Zr₃Pt₄As₄ (space group I-42m, no. 121) by HSE → calculated band gap 1.01 eV
MgB2GeO6 (space group R-3), at 8 GPa by HSE → onset of strong absorption (10 per μm) 8.259 eV, reflectance at 589 nm 6.732 %, refractive index at 589 nm 1.701, extinction coefficient at 589 nm 0.000, refractive index at 193 nm 1.865, extinction coefficient at 193 nm 0.000
Pd₄CoNi₄ (space group I4/mmm, no. 139) by HSE (remark: doubtful: it includes the strain energy of another functional's geometry) → formation energy -0.22 eV per atom
Pb₃CdS₄ (space group Imma, no. 74) by vdW-DF-C09 (remark: doubtful: it includes the strain energy of another functional's geometry) → formation energy -0.78 eV per atom
RuNi₃Cu₂ (space group P3m1, no. 156) by PET-OMat-S (machine-learned potential) → volume 11.8 Å³ per atom
Y2Sc2BiSe3 (space group Cmmm) by HSE → bulk modulus 78 GPa
Fe₃PtNi₁₂ (space group P4/mmm, no. 123) by EAM (force field) → volume 11.1 Å³ per atom
ordered Ta₀.₅Nb₀.₅Pd₂ (space group Cmmm, no. 65) by MACE-MPA-0 (machine-learned potential) → formation energy -0.44 eV per atom
Rb₂AgYF₆ (space group Fm-3m, no. 225) by SCAN+rVV10 → formation energy -3.21 eV per atom
C₁₂H₁₂N₂O₂ (space group P-1, no. 2), at 3 GPa by HSE06+D3 → density 1.631 g/cm³, mean distance to the nearest neighbour 1.142 Å, mean distance from the O site to its first shell of neighbours 1.242 Å
ZrCo₂In (space group Fm-3m, no. 225) by GGA-PBEsol → formation energy -0.31 eV per atom
Na2Li2MgZnTe4 (space group Cm), +1.2% uniaxial strain along [010] by GGA-PBEsol → calculated band gap 1.09 eV
Pt₃Ni₂Al (space group Cmmm, no. 65) by GGA-PBEsol → lowest optical phonon at the zone centre (negative if imaginary) 65.58 cm⁻¹
CaMgPb2P4 (space group Aem2) by MACE-MPA-0 (machine-learned potential) → transverse speed of sound in a polycrystal 1.222 km/s, elastic Debye temperature 134.4 K
ordered BaMg₀.₇₅Zn₀.₂₅ (space group P4/mmm, no. 123) by PET-MAD-S 1.6 (machine-learned potential) → lowest optical phonon at the zone centre (negative if imaginary) 37.16 cm⁻¹
Mg₂ZrVN₄ (space group P2/m, no. 10) by r²SCAN → mean distance from the V site to its 6 nearest neighbours 2.097 Å
CoNiB₂ (space group Amm2, no. 38) by r²SCAN → density of states within about 0.2 eV of the Fermi level 0.481 states/eV per atom, mean Fermi velocity 3.537 10⁵ m/s
CsMnOsO₆ (space group P312, no. 149) by GGA-PBEsol → volume 16.2 Å³ per atom
Cd₂SnS₃ (space group C2/m, no. 12), C2/m order by GGA-PBEsol → bulk modulus 74 GPa
Zr2PdNi3In2 (space group P-4m2) by HSE → density of states within about 0.2 eV of the Fermi level 0.566 states/eV per atom
Cs2LiRhF6 (space group Fm-3m), on the lattice of Rb2LiRhF6 by HSE → onset of strong absorption (10 per μm) 7.493 eV, reflectance at 589 nm 5.871 %, refractive index at 589 nm 1.640, extinction coefficient at 589 nm 0.000, refractive index at 193 nm 1.866, extinction coefficient at 193 nm 0.000
Co₂AgSi₄ (space group R-3m, no. 166) by PET-OMat-S (machine-learned potential) → lowest optical phonon at the zone centre (negative if imaginary) 59.04 cm⁻¹
Sc₄As₃S (space group Cmmm, no. 65), on the lattice of Sc4P3S by GGA-PBEsol → density of states within about 0.2 eV of the Fermi level 0.219 states/eV per atom
Cd₂Zn₃Se₃Te₂ (space group R3m, no. 160), at 2 GPa by PET-OMAD-S (machine-learned potential) → volume 25.9 Å³ per atom
In₂S₂Te (space group R3m, no. 160) by rev-vdW-DF2 → lowest optical phonon at the zone centre (negative if imaginary) 42.47 cm⁻¹
Sb4Se4TeS (space group C2/m) by rev-vdW-DF2 → formation energy -0.23 eV per atom
Au₄Ag₄Si (space group I4/mmm, no. 139) by HSE (remark: doubtful: it relaxed to a cell whose proportions differ from the given one's by over 8%) → calculated band gap 0.00 eV
In₂GeS₄ (space group I-4m2, no. 119) by PET-OMat-S (machine-learned potential) → lowest optical phonon at the zone centre (negative if imaginary) -134.2 cm⁻¹
LaCa6 (space group R-3) by GGA-PBEsol → density 2.295 g/cm³, mean distance to the nearest neighbour 3.672 Å, lattice constant a 16.09 Å, lattice constant c 3.672 Å, mean distance from the La site to its 8 nearest neighbours 3.693 Å
CoNi₃Si₄ (space group R3, no. 146), +1% biaxial strain in the (11-20) plane by GGA-PBEsol → volume 11.0 Å³ per atom
Ti5Se4 (space group I4/m), at 5 GPa by HSE → volume 17.0 Å³ per atom
MnRu2Al3 (space group P4/mmm) by SevenNet-l3i5 (machine-learned potential) (remark: without LO-TO splitting) → highest zone-center phonon 355 cm⁻¹